First-principles data

At the r2SCAN+rVV10 level, Pd₈GeTe [#81] shows an atomic volume of 16 Å3/atom.
At the r2SCAN level, Ti₄WC₄N [#12] shows a density of 7.26 g/cm³, a formation energy with respect to competing phases of 25 meV atom⁻¹, a cohesive energy Ec of 7.22 eV/atom and a total DOS at the Fermi energy of 0.35 per eV per atom.
At the r2SCAN+rVV10 level, Co₂ZnGa₄Ge (cobalt zinc gallium germanide) [#3] shows a density of 7.41 g/cm³, a formation energy with respect to competing phases of 39 meV atom⁻¹, a cohesive energy Ec of 3.61 eV/atom and a total DOS at the Fermi energy of 0.18 per eV per atom.
At the optB86b-vdW level, the K-Pd-Hg compound K₂PdHg₂ [#64] shows a density of 6.50 g/cm³, a formation energy with respect to competing phases of 10 meV atom⁻¹ and a total DOS at the Fermi energy of 0.38 per eV per atom.
According to r2SCAN+U, NiInAlBr₆ (nickel indium aluminum bromide) [#2] (remark: the magnetic order is undecided) has a largest atomic magnetic moment of 1.63 μ_B, a magnetisation μ0M of 0.08 T and an energy advantage of parallel spin alignment over the best alternative arrangement of 0.0 meV per magnetic atom.
At the HSE06 level, Hg₈Cd₇PtO₁₆ (mercury cadmium platinum oxide) [#14] shows a computed electronic band gap of 1.3 eV.
According to r2SCAN, the Ni-Zn-Al compound Ni₉Zn₂Al₇ [#162] has a density of 6.69 g/cm³, a formation energy with respect to competing phases of 3 meV atom⁻¹, a cohesive energy Ec of 4.46 eV/atom and a total DOS at the Fermi energy of 0.43 per eV per atom.
According to derived from HSE06, and from the study of self-trapping (r2SCAN, with the carrier's self-interaction removed), with any spin-orbit correction, HgBeF₄ (mercury beryllium fluoride) [#31] has a computed bandgap with any SOC correction, minus the depth of the hole polaron level of 1.43 eV.
At the r2SCAN level, Cu₆Si (copper silicide) [#63] shows a density of 8.43 g/cm³, a formation energy with respect to competing phases of 22 meV atom⁻¹, a cohesive energy Ec of 4.04 eV/atom and a total DOS at the Fermi energy of 0.25 per eV per atom.
At the r2SCAN level, Bi₃NbO₇ (bismuth niobium oxide) [#20] shows a magnetic moment of 0.0 Bohr magnetons per atom.
When PdTe2 (Cd(OH)2 (C6) type, P-3m1) is measured, the density is 8.33 g/cm³ (single crystal, pycnometry). At the r2SCAN level, PdTe₂ (palladium telluride) [#205] shows a density of 8.11 g/cm³, a formation energy with respect to competing phases of 43 meV atom⁻¹, a cohesive energy Ec of 3.17 eV/atom and a total DOS at the Fermi energy of 0.42 per eV per atom.
According to r2SCAN, BeAl₇Ta₁₆O₄₈ (beryllium aluminum tantalum oxide) [#38] has a ΔEf of -3.1 eV/atom.
At the DD-r2SCANH with spin-orbit coupling level, Cd3(BO3)2 [Pnnm] shows a computed electronic band gap of 4.6 eV.
At the HSE06 level, NdGaGe₂O₇ [#14] (remark: 4f levels left out) shows a computed electronic band gap of 5.0 eV.
According to r2SCAN, CuAl₂O₄ (copper aluminum oxide) [#227] has a largest atomic magnetic moment of 0.68 μ_B and a magnetisation μ0M of 0.00 T.
At the r2SCAN level, Pb2CoTaO6 [Fm-3m] shows a density of 10.40 g/cm³, a formation energy with respect to competing phases of 94 meV atom⁻¹ and a cohesive energy Ec of 5.42 eV/atom.